First-principles data

formula & space group & system & functional & remark & result \\
\hline
AlIr2Y2 & Immm & 193Ir Mössbauer resonance & r2SCAN meta-GGA & - & nuclear quadrupole splitting of Ir -6.43 mm/s; main component Vzz of the EFG tensor at Ir -39.0 ×10²¹ V/m²; electric field gradient asymmetry η at the iridium nucleus 0.65 \\
palmierite-type barium phosphate & - & Li interstitial defect (Li_i) & r²SCAN with HSE06 band edges & further charges may be stable & ZPL energy for hole capture by the 0 charge state 6.24 eV; relaxation energy for hole capture in charge state 0 0.71 eV; avg. phonon energy (h⁺ capture at q = 0) 51 meV; lower bound on the Huang–Rhys factor S for hole capture in charge state 0 13.8; classical barrier for nonradiative hole capture in charge state 0 10.79 eV; Eem (radiative h⁺ capture, initial charge 0) 5.53 eV \\
La3PN & P21/m & - & r²SCAN+rVV10 & - & dNN(La–N) 2.31 Å; dNN(La–P) 2.92 Å \\
OsAgOCl4 & P-1 & - & r²SCAN+rVV10 & - & electric field gradient asymmetry η at the silver nucleus 0.25 \\